Calculated properties

BaRuVO₆ (P312) / r²SCAN with spin–orbit coupling / magnetic anisotropy energy density 0.19 MJ/m³ / magnetocrystalline energy 0.16 meV per magnetic atom
Mo5Cr4 (I4/mmm) / r²SCAN with spin–orbit coupling / magnetic anisotropy energy density -0.16 MJ/m³ / magnetocrystalline energy -0.032 meV per magnetic atom
BaLaMnSe₃ (Cmcm) / r²SCAN with spin–orbit coupling / magnetic anisotropy energy density 0.023 MJ/m³ / magnetocrystalline energy 0.024 meV per magnetic atom / anisotropy field 0.21 T / hardness parameter κ 0.61 / upper limit of the energy product 15 kJ/m³
V₂RuIr (P2₁/m) / r²SCAN with spin–orbit coupling / magnetic anisotropy energy density 0.36 MJ/m³ / magnetocrystalline energy 0.12 meV per magnetic atom
NbVO₄ (C2/c) / r²SCAN with spin–orbit coupling / magnetic anisotropy energy density 0.047 MJ/m³ / magnetocrystalline energy 0.018 meV per magnetic atom
VCoAl (Cmcm) / r²SCAN with spin–orbit coupling / magnetic anisotropy energy density 0.055 MJ/m³ / magnetocrystalline energy 0.012 meV per magnetic atom
NbV₄Cr₅ (P4/mmm) / r²SCAN with spin–orbit coupling / magnetic anisotropy energy density -0.14 MJ/m³
MnNi₁₄Cu (P4/mmm) / r²SCAN with spin–orbit coupling / magnetic anisotropy energy density -0.27 MJ/m³ / magnetocrystalline energy -0.019 meV per magnetic atom
VFe₅Al₄ (P4/mmm) / r²SCAN with spin–orbit coupling / magnetic anisotropy energy density -0.076 MJ/m³ / magnetocrystalline energy -0.020 meV per magnetic atom
Co₆NiP₄ (P6̄m2) / r²SCAN with spin–orbit coupling / magnetic anisotropy energy density 0.024 MJ/m³ / magnetocrystalline energy 0.0059 meV per magnetic atom
CoRh₂Pd (R3m) / r²SCAN with spin–orbit coupling / magnetic anisotropy energy density 0.55 MJ/m³ / magnetocrystalline energy 0.19 meV per magnetic atom
LiNbO3-type MnSnO₃ / r²SCAN with spin–orbit coupling / magnetic anisotropy energy density -0.048 MJ/m³ / magnetocrystalline energy -0.018 meV per magnetic atom
NaBa₃RuIrO₉ (P6₃mc) / r²SCAN with spin–orbit coupling / magnetic anisotropy energy density 1.46 MJ/m³ / magnetocrystalline energy 0.99 meV per magnetic atom
pseudobrookite Fe₂TiO₅ / r²SCAN with spin–orbit coupling / magnetic anisotropy energy density 0.25 MJ/m³ / magnetocrystalline energy 0.073 meV per magnetic atom
V12CrGa3 (Pmmm) / r²SCAN with spin–orbit coupling / magnetic anisotropy energy density 0.021 MJ/m³ / magnetocrystalline energy 0.0095 meV per magnetic atom / anisotropy field 0.24 T / hardness parameter κ 0.74 / upper limit of the energy product 10 kJ/m³
MgHfCoNi (F4̄3m) / r²SCAN with spin–orbit coupling / magnetic anisotropy energy density 0.47 MJ/m³ / magnetocrystalline energy 0.17 meV per magnetic atom